Relaxed structures from a DFT study of a free-standing 1.27 nm diameter [110] nanowire of TaC (Fm-3m); 36 atoms per repeat

They can include metastable forms, forms that only their symmetry keeps from distorting, and reference structures, such as a clean host or a free molecule. Many lattices were held, and may come from another functional.

A wire (18 C and 18 Ta atoms), relaxed in PBEsol:
36
Lattice="3.1587 0 0 0 22.9 0 0 -11.45 19.832" pbc="T F F"
Ta 0 4.409 4.367
Ta 1.579 7.118 4.39
C 1.579 3.446 5.343
C 0 6.202 5.437
C 1.579 8.864 5.476
Ta 1.579 5.308 6.737
Ta 0 2.662 6.828
Ta 0 7.963 6.751
Ta 1.579 10.47 6.76
C 1.579 1.684 7.887
C 0 4.366 8.005
C 1.579 7.052 8.04
C 0 9.789 7.974
Ta 1.579 8.861 9.249
Ta 0 0.86 9.324
Ta 1.579 3.523 9.311
Ta 0 6.15 9.315
Ta 0 11.396 9.307
C 1.579 0.016 10.35
C 0 2.541 10.535
C 1.579 10.796 10.54
C 1.579 5.25 10.588
C 0 7.98 10.56
Ta 0 4.361 11.844
Ta 1.579 7.029 11.79
Ta 0 9.657 11.775
Ta 1.579 1.416 11.915
C 1.579 8.985 13.05
C 1.579 3.472 13.102
C 0 6.202 13.124
C 0 0.92 13.164
Ta 0 2.684 14.217
Ta 0 7.905 14.306
Ta 1.579 5.276 14.645
C 1.579 7.219 15.443
C 0 4.265 15.528

A wire (18 C and 18 Ta atoms, net moment 0.1 μB), relaxed in r2SCAN:
36
Lattice="3.1587 0 0 0 22.9 0 0 -11.45 19.832" pbc="T F F"
Ta 0 4.406 4.321
Ta 1.579 7.139 4.347
C 1.579 3.448 5.307
C 0 6.212 5.404
C 1.579 8.877 5.459
Ta 1.579 5.326 6.706
Ta 0 7.987 6.718
Ta 1.579 10.505 6.726
Ta 0 2.647 6.812
C 1.579 1.671 7.858
C 0 4.35 7.989
C 1.579 7.059 8.03
C 0 9.817 7.953
Ta 1.579 8.885 9.222
Ta 0 0.818 9.331
Ta 1.579 3.521 9.326
Ta 0 6.138 9.331
Ta 0 11.439 9.294
C 1.579 -0.019 10.341
C 0 2.512 10.531
C 1.579 10.83 10.527
C 1.579 5.242 10.599
C 0 8 10.57
Ta 1.579 7.017 11.797
Ta 0 9.678 11.784
Ta 0 4.355 11.854
Ta 1.58 1.332 11.952
C 1.579 3.455 13.127
C 1.579 9.017 13.052
C 0 0.888 13.197
C 0 6.216 13.15
Ta 0 2.671 14.234
Ta 0 7.912 14.347
Ta 1.579 5.269 14.736
C 1.579 7.238 15.473
C 0 4.243 15.57
